compound	space group	system	measured	theory	remark	result
Li$_{2}$BiSbSe$_{4}$	P2/m	-	-	SevenNet-0 (machine-learned potential)	without LO-TO splitting	highest-frequency Γ mode without LO–TO splitting 213 cm^-1
titanium(IV) oxide	I4/m	on the lattice of GeO2	unstrained TiO2 (anatase, I41/amd): smallest direct gap = 3.5 eV	GW (G₀W₀@r2SCAN)	-	theoretical minimum direct energy gap 4.713 eV